| Crystal | Space group | Functional | Result |
|---|---|---|---|
| (NH4)2PaF7 | P21/c | r²SCAN + spin-orbit coupling | SOC-induced valence-band spin splitting 0.00 meV; linear spin-splitting coefficient for holes 0.00 eV Å; spin splitting of the conduction band 0.00 meV; conduction-band spin-splitting coefficient α 0.00 eV Å |
| FeTiTaO6 | P42nm | r²SCAN+U | elastic tensor component C11 288 GPa; elastic tensor component C12 193 GPa; elastic tensor component C13 160 GPa; elastic tensor component C33 467 GPa; elastic tensor component C44 113 GPa; elastic tensor component C66 203 GPa |
| Sc3NiPd2Ga3 | P-62m | DFT-r2SCAN | spectral reflectance R(λ) at 450 nm 50 %; spectral reflectance R(λ) at 550 nm 57 %; spectral reflectance R(λ) at 633 nm 57 %; spectral reflectance R(λ) at 650 nm 56 % |
| Mg16Al12F | Cm | DFT-r2SCAN | mean Mg Bader volume 8.4 Å^3; mean Al Bader volume 35.4 Å^3; mean F Bader volume 13.8 Å^3 |
| Rb2Zr6O13 | C2/m | DFT-r2SCAN | formation energy per atom -3.43 eV per atom |
| Ba2Au4Ge3As | P-4m2 | DFT-r2SCAN | mean Ba Bader volume 25.1 Å^3; mean Au Bader volume 24.8 Å^3; mean Ge Bader volume 19.4 Å^3; mean As Bader volume 21.3 Å^3 |
| olivine-type LiMnAsO4 | - | r²SCAN+U | size of the Mn NMR quadrupolar coupling C_Q 25.2 MHz; highest-frequency Mn NQR line 7.43 MHz; electric field gradient V_zz at As -3.68 ×10²¹ V/m²; EFG asymmetry (As) 0.52; size of the As NMR quadrupolar coupling C_Q 27.7 MHz; highest-frequency As NQR line 14.5 MHz |
| CrO(PO4) | Cc | r²SCAN+U | m*_DOS (electrons) 23 mₑ; N_C (300 K) 2.8e+21 cm⁻³; CB1–CB2 separation within the CBM spin channel 0.00 eV; effective mass (holes) 4.2 mₑ; valence band DOS mass 3.8 mₑ; 300 K effective density of valence-band states N_V 1.9e+20 cm⁻³ |
| V4Mn2Fe3 | P-3m1 | DFT-r2SCAN | Bader partial charge averaged over V sites 0.68 e; Bader partial charge averaged over Mn sites -0.49 e; Bader partial charge averaged over Fe sites -0.59 e |
| RbIO2Cl2 | Cmcm | r²SCAN+rVV10 | hull distance 70 meV atom⁻¹; energy of cohesion 2.68 eV per atom; ρ 3.23 g/cc; energy of formation including the spin-orbit interaction -0.906 eV per atom |
| PtCu2Zn | I-4m2 | DFT-r2SCAN | Fermi-level density of states g(E_F) in the presence of SOC 0.26 per eV per atom; cohesive energy including spin-orbit coupling 3.90 eV per atom |
| LiSrPO4 | P61 | DFT-r2SCAN | elastic tensor component C11 122 GPa; elastic tensor component C12 50.9 GPa; elastic tensor component C13 47.7 GPa; elastic tensor component C33 137 GPa; elastic tensor component C44 51.8 GPa |
| TaFeNiRu | Pmmm | DFT-r2SCAN | real part of the dielectric constant at a wavelength of 633 nm 12; imaginary part of the relative permittivity at 633 nm 42 |
| NaAgGa2S4 | I-4 | DFT-r2SCAN | Bader partial charge averaged over Na sites 0.85 e; Bader partial charge averaged over Ag sites 0.44 e; Bader partial charge averaged over Ga sites 1.33 e; Bader partial charge averaged over S sites -0.99 e |
| CdGeN2 | Pna21 | GW (G0W0 from r²SCAN) | theoretical min. direct gap 2.32 eV; spectral weight of the quasiparticle peak at the VBM 0.76; quasi-particle pole strength at the conduction band bottom 0.81; theoretical lowest direct energy gap with spin–orbit effects 2.32 eV |
| Dy4Ir7Ge6 | Im-3m | DFT-r2SCAN | density of electronic states at ε_F 0.30 per eV per atom |